DFT-r2SCAN predicts that Ne_i in Zr4N3 (space group #12) has a single-atom neon binding energy in the host of -5.14 eV, a relaxation volume Ω_rel of an interstitial neon atom of 12.3 Å3 and a change in the cell's net magnetic moment due to a single neon interstitial of 0.00 Bohr magnetons. DFT-r2SCAN gives ZrNi4In (space group #216) a shear modulus μ of 74 GPa and an elastic modulus of 196 GPa. DFT-r2SCAN gives the (10-11) surface of LuGaO3 (space group P63/mmc) a surface energy σ of 1.35 J/m^2. r2SCAN+rVV10 gives the (0 1 0) Ag3Sn4Se8 surface (space group #12) a WF of 4.86 eV. the study of a defect in DD-RSH-CAM (with r2SCAN+rVV10's lattice and size correction) gives H_i in TiGeTe6 (space group #12) a donor level below the CBM (DD-RSH-CAM) of 0.04 eV, a defect acceptor ionization energy EA − EV from DD-RSH-CAM of 0.53 eV, a DD-RSH-CAM depth of the defect's deepest level from the nearer band edge of 0.04 eV and a DD-RSH-CAM defect formation energy of the +1 hydrogen interstitial at the valence band edge (relative to gaseous H2) of 1.30 eV. DFT-r2SCAN predicts that LiPdIn2 (space group #225) has a formation energy from the elements of -0.52 eV per atom. r2SCAN+U gives Pb5ZrTi4O15 (space group #35) a mean atomic volume of 13.4 Å3/atom. DFT-r2SCAN predicts that Cs2NbF6 (space group #164) has a D_calc of 4.53 g/cm^3, an E_hull (compound itself excluded from the hull) of -15 meV/atom and a cohesive energy of the solid of 4.73 eV per atom.